First-principles data

[VASP (PBE-D3)] cancrinite-type SiO2 at 8 bar and 346 K, adsorption from 10% CF4 in N2, desorption down to 0.02 bar: adsorption working capacity = 0.235 mmol/g, fraction released = 85.0 %